Calculated properties

ordered Sn0.375Si0.625 (R3m, No. 160), (0001) biaxial strain, ε = +1% | PBE | energy relative to the unstrained cell: 2.223 meV/atom | mean in-plane stress, positive in tension: 1.349 GPa
Ni3CuAl4 (P4/mmm, No. 123), uniaxial strain ∥ [001]: +3%, transverse dimensions constant | EAM (force field) | energy relative to the unstrained cell: 0.977 meV/atom | uniaxial stress, positive in tension: 0.656 GPa
Ni2Cu2N (P4/mmm, No. 123), [110] axis strained uniaxially by +1.6% | SevenNet-l3i5 (machine-learned potential) | energy relative to the unstrained cell: 0.655 meV/atom | uniaxial stress, positive in tension: 1.218 GPa
AgCuHgI4 (P222, No. 16), (100) biaxial strain, ε = +0.8% | SevenNet-l3i5 (machine-learned potential) | energy relative to the unstrained cell: 0.207 meV/atom | mean in-plane stress, positive in tension: 0.110 GPa
Sn5SiGe6 (P3m1, No. 156), under biaxial strain of +3% in the (11-20) plane, other dimensions fixed | PBEsol (remark: doubtful) | energy relative to the unstrained cell: 17.80 meV/atom
ordered In0.375Al0.625N (P3m1, No. 156), +1.5% shear, axes [1-100] and [0001] | PET-OMat-S (machine-learned potential) | energy relative to the unstrained cell: 0.652 meV/atom | shear stress: 1.082 GPa
high quartz (SiO2), (11-20) biaxial strain, ε = -3% | PBE+D3(BJ) | energy relative to the unstrained cell: 13.89 meV/atom | mean in-plane stress, positive in tension: -5.374 GPa
ordered W0.75Mo0.25S0.5Se1.5 (Pm, No. 6), [010] axis strained uniaxially by +3% | LDA | energy relative to the unstrained cell: 9.949 meV/atom | uniaxial stress, positive in tension: 5.313 GPa
inverse trirutile Mn2TeO6 (P42/mnm, No. 136), uniaxial strain ∥ [110]: -3%, transverse dimensions constant | MACE-MPA-0 (machine-learned potential) | energy relative to the unstrained cell: 7.683 meV/atom | uniaxial stress, positive in tension: -7.105 GPa
Si3CGe2 (P3m1), +2.25% biaxial strain in the (0001) plane, other dimensions held | PET-OMat-S (machine-learned potential) | energy relative to the unstrained cell: 10.85 meV/atom | mean in-plane stress, positive in tension: 4.117 GPa
HfPtSe4 (P2/m, No. 10), under biaxial strain of +2.4% in the (100) plane, other dimensions fixed | SevenNet-0+D3(BJ) (machine-learned potential) | energy relative to the unstrained cell: 9.398 meV/atom | mean in-plane stress, positive in tension: 2.675 GPa
orthorhombic NiGe (Pnma, No. 62), (100) biaxial strain, ε = -0.8% | PBEsol (remark: doubtful) | energy relative to the unstrained cell: 1.288 meV/atom
zinc blende InP, (001) biaxial strain, ε = +1% | LDA | energy relative to the unstrained cell: 1.429 meV/atom | mean in-plane stress, positive in tension: 0.911 GPa
Cd2ZnTe3 (Imm2, No. 44), (010) biaxial strain, ε = -1% | PET-MAD-S 1.6 (machine-learned potential) | energy relative to the unstrained cell: 1.468 meV/atom | mean in-plane stress, positive in tension: -0.720 GPa
ScNbSe4 (P-6m2), -1.2% biaxial strain in the (0001) plane | PBE+D3(BJ) (remark: doubtful) | energy relative to the unstrained cell: 2.709 meV/atom
paraelectric LiNbO3 (R-3c), +2% uniaxial strain along [1-100] | PBEsol | energy relative to the unstrained cell: 2.731 meV/atom | uniaxial stress, positive in tension: 4.414 GPa